optB88-vdW//rev-vdW-DF2 gives the reaction Mo(NH3)Cl4* → MoCl4* + NH3* on Mo/N-terminated β-Mo2N(001) (remark: this method puts whole depositions too far uphill; the program warned about an electronic state) a reaction energy (each species adsorbed separately) of -0.28 eV.
LC-ωPBE-D3(BJ)/SMD//B3LYP-D4 with no outer waters predicts that the aqueous conversion of [Hf(C6H5O7)(OH)3]²⁻ (distorted octahedral, singlet, ligand bound by 1 alcohol OH and 2 carboxyl O, protonated at coordinated alcohol O) to [Hf(C6H5O7)(OH)3]²⁻ (octahedral, singlet, ligand bound by 1 alcohol O and 2 carboxyl O, protonated at carboxyl O) (ligand, in any protonation state: citrate) (remark: not checked against measurements) has a standard Gibbs energy change at 25 °C of -1.5 kJ/mol.